First-principles data

r²SCAN run on Na4NiO4 [P-1] finished: ρ = 2.96 g/cm^3, atomisation energy per atom = 3.59 eV per atom
r2SCAN+U run on quadruple perovskite DyCu3Fe4O12 [Im-3] finished: ρ = 6.40 g/cm^3, energy relative to the most stable decomposition products = 23 meV atom⁻¹
PBE run on hexagonal U5IrBi3 intermetallic [P63/mcm, No. 193] finished: ρ = 14.06 g/cm^3, energy relative to the most stable decomposition products = 103 meV atom⁻¹, atomisation energy per atom = 5.16 eV per atom, total density of states (TDOS) at E_F = 2.72 per eV per atom
r²SCAN run on orthorhombic antimony sesquioxide [Pccn, No. 56] finished: ρ = 5.66 g/cm^3, energy relative to the most stable decomposition products = -55 meV atom⁻¹, atomisation energy per atom = 4.13 eV per atom [measured: density 5.76 g/cm³ (valentinite); Sb2O3 (phase not stated): cohesive energy 4.0547 eV per atom (0 K)]